Calculated properties

[HSE06 hybrid DFT] O-vacancy–H complex near the interface of SiO2 on the basal polar faces of 4H-SiC, 3.1 Å into the amorphous SiO2 from interface 1, the Si face, (0001), of 4H-SiC against SiO2 (remark: one site in one model; its rebonding leaves an atom further out short of a bond; not checked against measurements): binding energy (positive if bound) relative to interstitial H 4.1 Å into the amorphous SiO2 (Fermi level at the CBM of 4H-SiC) = 0.59 eV